## ScNi2P2 (space group P-3m1, #164)
PBEsol+DMFT results
largest paramagnetic-state d-shell local moment at long times: 0.081 μ_B
maximum instantaneous local moment of a d shell: 1.020 μ_B

## D022 VAl3, Mn_Al defect (site 1 of 2), Mn doping level: 3.7%
PBEsol+DMFT results
largest paramagnetic-state d-shell local moment at long times: 3.306 μ_B
maximum instantaneous local moment of a d shell: 3.489 μ_B

## RuCoNi2 (space group R-3m, #166)
PBEsol+DMFT results
largest paramagnetic-state d-shell local moment at long times: 0.986 μ_B
maximum instantaneous local moment of a d shell: 1.681 μ_B
mass enhancement m*/m: 2.300

## MnBi2GeS6 (space group R3, #146)
PBEsol+DMFT results
remark: not the ground state
largest paramagnetic-state d-shell local moment at long times: 3.652 μ_B
maximum instantaneous local moment of a d shell: 3.834 μ_B